Calculated properties

At the DFT (r2SCAN) level, Mo on Al's site in α-Al2O3 (R-3c) (charge +3) (remark: such values missed their lab check) shows an initial-state chemical shift of the O 1s binding energy with respect to the defect-free host, averaged over 3 atoms located 1.8 Å from the center of the defect of 3.36 eV, an initial-state chemical shift of the O 1s binding energy with respect to the defect-free host, averaged over 3 atoms located 2.0 Å from the center of the defect of 2.43 eV and an initial-state chemical shift of the O 1s binding energy with respect to the defect-free host, averaged over 3 atoms located 3.2 Å from the center of the defect of 1.27 eV.

According to r²SCAN+rVV10, the etch step *NbOCl2 + *Cl → NbOCl3(g) (the Nb is an adatom, and takes Cl from the terrace) on Nb(110) with 4.9 Cl per nm² on its terrace (1.23 nm² cell) (remark: not checked against measurements) has a backward barrier from the adsorbed product state of 0.25 eV and a largest cumulative energy rise from any state to a later one on the reaction and desorption pathway of 5.19 eV.

According to DFT (r2SCAN), an O atom (neighbours Ga at 1.87 Å (which has 3 O), In at 2.26 Å (6 O), In at 2.27 Å (6 O), In at 2.39 Å (6 O); 2.6 Å from the defect) at an O vacancy (charge +1; the missing O was bonded to 1 In and 2 Ga; nearest metals Ga at 1.9 Å, Ga at 2.0 Å, In at 2.5 Å, In at 2.9 Å and Ga at 3.2 Å) in amorphous In-Ga oxide (In:Ga = 1:1) (remark: a learned potential made the glass; it may ionize in a larger cell; this form is never the stable one in HSE06) has an integrated s spin density within the atom's PAW sphere of 0.009 electrons and a spin-up minus spin-down p occupancy of the atom's PAW sphere of 0.053 electrons.

At the HSE06 on r²SCAN geometries level, the recoil ejection of CH from the surface of 4H-SiC(000-1), with one H on each top C atom (center-of-mass impulse on CH along the outward normal, with its C atom 1.10 Å below the highest atom and 3 C-Si bonds to the substrate, cell area 0.98 nm², T = 0 K) (remark: not checked against measurements) shows a frozen-geometry removal energy E_rem of neutral CH of 10.57 eV.

At the DFT (r2SCAN) level, Ge-site-doped SiGe (F-43m) with 8.7×10²⁰ P atoms per cm³ (3.7% of that sublattice) (neutral dopants arranged periodically in an ordered alloy, cell fixed to the undoped r2SCAN cell) (remark: not checked against measurements) shows a mean lattice strain Δa/a on cell relaxation of -0.195 %, a dopant lattice expansion coefficient β = (Δa/a)/N of -2.25 Å3 and a calculated lattice-strain contribution to the doping-induced band gap change of -0.009 eV.

According to LAK on r²SCAN geometries, an In atom (with a share of the trapped electrons; neighbours O at 2.07, 2.15, 2.16 and 2.19 Å; nearest metal In at 2.87 Å; 2.19 Å from the defect) at an O vacancy (charge 0; the missing O was bonded to 4 In; nearest metals In at 1.8 Å, In at 2.2 Å, In at 2.3 Å, In at 2.4 Å and Ga at 3.6 Å) in amorphous ternary oxide containing indium and gallium in a mole ratio of 3 to 1 (remark: such values missed their lab check, which had only other elements; a learned potential made the glass) has a nuclear quadrupole interaction constant C_Q(¹¹⁵In) of 240 MHz and an EFG tensor asymmetry of 0.69.

According to DD-PBE0 on HSE06 geometries, the N_{O}–Hᵢ center in alpha-quartz SiO₂ (P3₂21, #154) (charge -1, spin 1/2, about C1 symmetry, nucleus: N with 1 H at 1.08 Å and 2 Si at 1.67 Å, part of the defect, 1.08 Å from the atom with the most spin) (remark: this charge is never the stable one) has a ¹⁴N isotropic hyperfine coupling constant of 61.5 MHz, an axial part b of the ¹⁴N hyperfine interaction (A∥ = a_iso + 2b) of 4.01 MHz, a ¹⁴N nuclear quadrupole coupling constant of -2.78 MHz and a spin density integrated over the atom's Voronoi cell of 0.088 electrons.

According to RPBE, CsCl-type RuGa (remark: not checked against measurements) has a product of bulk resistivity and electron mean free path, ρ₀λ, for constant mean free path of 5.90 ×10⁻¹⁶ Ω m².

According to DFT (r2SCAN), a Zn atom (bonded to 4 O; 3.49 Å from the defect) at an O vacancy (charge +2; the missing O was bonded to 2 Ga and 1 Zn; nearest metals Zn at 2.6 Å, Ga at 3.0 Å, Zn at 3.1 Å, Ga at 3.1 Å and In at 3.1 Å) in amorphous indium gallium zinc oxide with an atomic ratio of In:Ga:Zn = 1:1:4 (remark: such values missed their lab check; a learned potential made the glass; includes a lasting rearrangement of the glass) has a zinc-67 quadrupolar coupling C_Q of 25.6 MHz and an EFG tensor asymmetry of 0.38.

According to HSE06 on r²SCAN geometries, an O atom (neighbours Zn at 1.97 Å (which has 4 O), In at 2.15 Å (6 O), In at 2.17 Å (6 O); H at 2.26 Å; 2.26 Å from the defect) at interstitial H (charge 0; as H on metal; nearest metals Zn at 1.7 Å, In at 2.5 Å, Zn at 3.1 Å, In at 3.1 Å and In at 3.3 Å) in amorphous indium gallium zinc oxide with an atomic ratio of In:Ga:Zn = 5:1:6 (remark: a learned potential made the glass; the structure isn't a minimum in HSE06; this form is never the stable one in HSE06) has an integrated s spin density within the atom's PAW sphere of 0.007 electrons and a spin-up minus spin-down p occupancy of the atom's PAW sphere of 0.216 electrons.

According to PBE0-D3(BJ)//ωB97X-D3(BJ), the gas-phase silylation TiI4 + Si2Cl6 → Ti(SiCl3)I3 + SiCl3I (remark: not checked against measurements) has a reaction enthalpy ΔH_r (298 K) of 77.3 kJ/mol.

According to HISS, trivalent Si center back-bonded to two Si atoms and one O atom near the interface of Si(001)/SiO₂/HfO₂ (d = 0.6 Å into Si, interface 1: upper Si(001)/SiO₂) (remark: one site in one model; one charge is only metastable; the same calculation in HSE06 failed its lab check) has an E_t − E_v (0/-1), Si of 1.69 eV.

At the a collision-limit estimate on ωB97M-V//PBE0-D3(BJ) with Lindemann falloff level, the gas-phase reaction CH2CCHCCH → CH2CCCCH + H (remark: not checked against measurements) shows a log10 of an upper bound on the rate constant in s⁻¹ at 300 °C, in 100 Pa of N₂ of -15.5.

According to r²SCAN+rVV10//rev-vdW-DF2, the reaction Ta((CH3)3CN)(N(CH3)2)2(NH)* → Ta((CH3)3CN)(N(CH3)2)2N* + H* on N-terminated ε-TaN(10-11) (remark: this method puts whole depositions too far uphill) has a reaction energy with each species adsorbed separately of -0.90 eV.

At the DFT (PBEsol) level, the band of the antisymmetric deformation of CH3 bonded to C (2 modes per cell) at the reacting site after the step Si-H* + Si(nPr)(OMe)3 → Si-Si(nPr)(OMe)2* + MeOH on (2×1)-reconstructed Si(100) surface with each dimer atom capped by a single H (1.2 nm² surface cell) (remark: the product may have lower forms) shows a harmonic band position averaged over modes with intensities as weights of 1421 cm⁻¹.

According to LAK on r²SCAN geometries, an O atom (bonded to 1 Ga and 2 Zn at 1.79 to 1.95 Å) in amorphous indium gallium zinc oxide with an atomic ratio of In:Ga:Zn = 1:3:6 (defect-free quenched configuration #1) (remark: such values missed their lab check; a learned potential made the glass) has a ¹⁷O QCC (C_Q) of 5.00 MHz.

At the transition-state theory on r²SCAN+rVV10 level, the reaction O-H* + MoCp2H2 → O-MoH(C5H5)2* + H2 (MoCp2H2 = bis(cyclopentadienyl)dihydridomolybdenum) on β-Si₃N₄(0001) surface with OH and NH densities of 6.0 and 6.0 nm⁻², respectively (supercell area 1.50 nm², p_gas = 10 Pa) (remark: this method missed its lab check on sticking probabilities; the slab has a lower form; with estimated vibrations) shows an Arrhenius activation energy at 250 °C, relative to the adsorbed state of 1.65 eV, a log10 of the attempt frequency for reaction from the adsorbed state in s⁻¹ at 250 °C of 13.2, a common logarithm of the forward reaction rate coefficient (per second, from the adsorbed state) at 250 °C of -2.7, a log10 of the backward rate constant (s⁻¹) at 250 °C of -1.0 and a log10 of the reactive sticking probability at 250 °C of -12.9.

According to PBE0-D3(BJ), the gas-phase reaction TaCl4(OH) → TaCl3(OH) + Cl has a Ta-Cl bond length to the leaving ligand in the reactant of 2.340 Å, a total bond order to the leaving ligand (Wiberg-Mayer analysis) of 0.88, a relaxed stretching force constant of the bond being broken of 201 N/m, a Bader charge of the leaving ligand in the reactant of -0.59 e and a vertical electronic dissociation energy (unrelaxed fragments) of 459 kJ/mol.

According to r²SCAN+rVV10//rev-vdW-DF2, atomic Br adsorbate/Mo(111) system (remark: the same calculation in rev-vdW-DF2 missed its lab check on binding energies) has an adsorption free energy in the harmonic approximation at 200 °C and 10 Pa of -3.34 eV, an adsorption free energy in the harmonic approximation at 300 °C and 10 Pa of -3.14 eV and an adsorption free energy in the harmonic approximation at 400 °C and 10 Pa of -2.94 eV.

According to DFT (PBEsol), nickel atoms randomly occupying aluminum lattice sites in trigonal Ni₂Al₃ (P3̄m1, #164) (concentration 5% on the aluminum sublattice, 3.0 per 100 sites overall) has a Fermi-level DOS per atom of 0.36 states/(eV atom).

According to r²SCAN+rVV10, a free-standing (001) film of 6 cation layers cut from β (C2/m) Ga2O3 (indexed on a 12.2 × 3.0 × 5.8 Å cell, 2×1 cell, with 4 H2O taken up on each face per 37 Å² cell) (remark: not checked against measurements) has a cation Bader charge averaged over cation layer 1 on both sides (layer 1 = outermost) of 1.95 e, a cation Bader charge averaged over cation layer 2 on both sides (layer 1 = outermost) of 1.96 e and a cation Bader charge averaged over cation layer 3 on both sides (layer 1 = outermost) of 1.95 e.

At the ωB97M-V/SMD//B3LYP-D4 level, the third transition state in the aqueous cleavage of the Si-Si bond of Si(SiH3)(OH)F-SiH3 (a cluster model of silicon) by OH⁻ (3 further explicit waters, etchant at 1 mol/L, associative path; at this point: H transfer) shows an IAO charge on the central Si atom of 1.57 e and a partial charge on the leaving silicon from intrinsic atomic orbital analysis of -0.09 e.

According to PBE0-D3(BJ)//ωB97X-D3(BJ), the gas-phase dissociation SbO2(OH) → SbO(OH) + O (remark: not checked against measurements) has a BDE at 0 K of 2.12 eV.

According to RPBE, D022 Al₃Ti (I4/mmm, #139) (D0₂₂ phase) (remark: not checked against measurements) has a λ_ep of 0.170, a λ_tr (∥ a) of 0.188, a transport electron-phonon coupling constant λ_tr along c of 0.168 and a logarithmically averaged phonon energy ħω_log of 28.7 meV.